Crystal  System  Theory  Remark  off-normal tilt of the molecular chains [deg]
unmodified iridium (111)  ordered monolayer of the amine C8H19N (R-NH2 → RNH2*, R = octyl), grafting density 3.93 molecules/nm², 1 per simulation cell  rev-vdW-DF2  this kind of calculation missed its lab check; such tilts were far too large  48